formula  functional  remark  result
thallium (0001) on a titanium monoboride (210) substrate  r2SCAN+rVV10  -  work of separation 1.66 J/m²; work of adhesion (at most twice the metal's surface energy) 0.94 J/m²; contact angle 0 degrees; spacing 2.23 Å
BL PdAsS  r2SCAN+rVV10  this method failed a lab check: work of separation  work of separation 0.451 J/m²
film of triiron silicide (111) on AlB2-type yttrium disilicide (11-20)  r2SCAN+rVV10  -  work of separation 3.75 J/m²; shortest distance across 2.31 Å; contact potential 0.05 eV
Pm-3m PrMg(110) on Fm-3m Mg2Ge(111)  r2SCAN+rVV10  this method failed a lab check: work of separation  work of separation 1.27 J/m²
film of Zr9S2 (001) on molybdenum (100)  r2SCAN+rVV10  -  work of separation 4.80 J/m²; shortest distance across 2.68 Å; contact potential -0.38 eV
film of neodymium monoselenide (100) on InGaAs2 (001) [zincblende (100)]  r2SCAN+rVV10  this method failed a lab check: work of separation  work of separation 1.34 J/m²
film of hexagonal niobium nitride (10-10) on arsenic triselenide (010)  r2SCAN+rVV10  this method failed a lab check: work of separation  work of separation 0.44 J/m²
film of titanium diantimonide (110) on BaAg2 (011)  r2SCAN+rVV10  -  work of separation 1.29 J/m²; shortest distance across 2.67 Å; contact potential 2.35 eV
P63/mmc Zr2N2S(10-10) on F-43m BN(110)  r2SCAN+rVV10  -  work of separation 0.64 J/m²; shortest distance across 1.94 Å; interface dipole -0.14 eV
film of RbLaSe2 (0001) on barium disilicate (100)  r2SCAN+rVV10  -  work of separation 0.89 J/m²; shortest distance across 2.82 Å; interface dipole -1.07 eV
film of barium zinc fluoride (010) on MgTe2O5 (001)  r2SCAN+rVV10  -  work of separation 0.30 J/m²; shortest distance across 2.55 Å; interface dipole 0.23 eV
film of Mn5Ge3 (10-10) on beryllium selenide (110)  r2SCAN+rVV10  this method failed a lab check: work of separation  work of separation 0.55 J/m²
film of hafnium diboride (0001) on magnesium pyrovanadate (001)  r2SCAN+rVV10  this method failed a lab check: work of separation  work of separation 3.24 J/m²
film of AuSn (10-11) on neodymium antimonide (100)  r2SCAN+rVV10  -  work of separation 1.21 J/m²; shortest distance across 2.81 Å; contact potential 0.65 eV
film of Ta5N6 (10-10) on potassium (100)  r2SCAN+rVV10  -  work of separation 1.39 J/m²; shortest distance across 2.62 Å; contact potential 2.04 eV
BL ZrBr  r2SCAN+rVV10  -  work of separation 0.279 J/m²; shear stiffness 10.6 GPa/nm; gap between the layers' outermost nuclei 3.279 Å